[DFT-PBEsol] Mg2MnAu9 (space group P4/mmm), neutral magnesium-on-gold antisite defect (site 1 of 4), 24-atom supercell: spin polarisation near the Fermi level = -26.62 %, net spin moment of the cell = 8.419 μB, largest spin moment on one atom = 4.045 μB